| crystal | space group | system | functional | remark | result | expt. |
|---|---|---|---|---|---|---|
| AlAsGaIn₂Sb₃ | Cm | - | PBE | - | mean density of states in a window of roughly ±0.4 eV centred on E_F 0.073 states/eV per atom; mixing energy relative to In₂GaAlSb₄ and In₂GaAlAs₄ in the R3m structure 31.43 meV atom⁻¹ | - |
| cubic F₂Sr (110) | Fm-3m | 14.3 Å film | PBE | - | theoretical direct band gap 5.528 eV | - |
| SeSnTe (11-20) | P3m1 | 8.3 Å film | PBEsol | - | E_surf 0.36 J/m² | - |
| zinc-blende CdSe | - | - | HSE06@PBE | - | theoretical largest eigenvalue gap in the neighborhood of the Fermi level 1.391 eV; theoretical E_gap (HOMO-LUMO) 1.391 eV | band gap = 1.7 eV (zincblende, 300 K) |
| HfSe₄Sn | P2/m | 2D slab, 1 layer | PBE+D3(BJ) | - | work function φ 5.80 eV | - |
| Ge₂NiPt | Pmn2₁ | - | PBEsol | - | atomic volume 14.8 Å³ per atom | - |
| MoS₅SeW₂ | Cm | 2D slab, 2 layers | LDA | doubtful | ionization energy 5.68 eV | - |
| SiO2 | P6222 | - | PBE | - | formation energy -2.80 eV/atom | SiO2 (c II, P3121): formation enthalpy = -910.7 kJ/mol (298.15 K, crystalline form stable below 848 K) |
| Ga₂S₂Te | I4₁md | Hg incorporated on the Ga sublattice (Hg_Ga), 1 in 12 | PBE+D3 | - | theoretical largest eigenvalue gap in the neighborhood of the Fermi level 1.900 eV; theoretical E_gap (HOMO-LUMO) 0.000 eV | - |
| N₂NbTa | P-6m2 | - | PBE | - | mean density of states in a window of roughly ±0.4 eV centred on E_F 0.091 states/eV per atom | - |
| SnWO4 | I41md | (110) surface, 9.5 Å film | r2SCAN | - | theoretical direct band gap 2.240 eV | bulk SnWO4 (β, P213): band gap = 2.7 eV (approximate) |
| CaPbMo2O8 | I-4 | neutral H interstitial, 24-atom cell, from the pure elements | r2SCAN+rVV10 | doubtful: it includes the strain energy of another functional's geometry | E_form 1.01 eV | - |